First-principles data

r²SCAN+U run on Bi2CuFeO6 (R3) finished: magnitude of the Cu spin magnetic moment with spin-orbit coupling = 0.91 Bohr magnetons, magnitude of the Fe spin magnetic moment with spin-orbit coupling = 3.78 Bohr magnetons, total spin mag. moment incl. SO coupling = 2.99 μB per formula unit